Within r²SCAN, Ti in dilute solid solution in ScZr6N8 (Fm-3m) is found to have a dilute heat of solution of Ti of -3.53 eV, an enthalpy of dissolution per Ti atom at saturation of -0.62 eV and a ΔV_rel(Ti) of -2.5 Å3.
Within r²SCAN, a dilute Ti solute in MgZr6Sn (P-6m2) is found to have a dilute heat of solution of Ti of 0.12 eV, an enthalpy of dissolution per Ti atom at saturation of 0.12 eV and a ΔV_rel(Ti) of -1.5 Å3.